Calculated properties

DFT-PBEsol gives SnSi3 (Pmmn) (-4.5% uniaxial strain along [010]) (remark: doubtful: the gap is so narrow that the bands may be crossed or inverted) a calculated direct gap E$_g$,dir of 0.056 eV.
In the lab, InSe (R3m) shows a smallest direct gap of 1.35 eV (rhombohedral). evGW@r²SCAN gives gamma-InSe (R3m) a calculated direct gap E$_g$,dir of 1.552 eV.
HISS gives Mg$_3$ZnTe$_4$ (P-43m) ((111) in-plane biaxial strain of +1.5%) a calculated direct gap E$_g$,dir of 2.943 eV.
As measured, SnS (orthorhombic, Pnma) at ambient pressure has a smallest direct gap of 1.3 eV (bulk). PBE0-1/3 predicts that orthorhombic SnS (Pnma) (1.5 GPa) has a calculated direct gap E$_g$,dir of 2.487 eV.
SOGGA11 gives Pb4SSe2Te (R3m) a calculated direct gap E$_g$,dir of 0.163 eV.
rVV10 predicts that Sr$_2$TeI$_2$ (R-3m) has a calculated direct gap E$_g$,dir of 3.137 eV.
TPSS gives Al4CO4 (Cmc21) (+0.75% uniaxial strain along [001]) a calculated direct gap E$_g$,dir of 4.159 eV.
r²SCANh predicts that InGa3PAs3 (R3m) (+2% uniaxial strain along [1-100]) has a calculated direct gap E$_g$,dir of 0.873 eV, an E$_{strained}$ − E$_{unstrained}$ of 3.290 meV per atom and a tension-positive uniaxial stress of 2.256 GPa.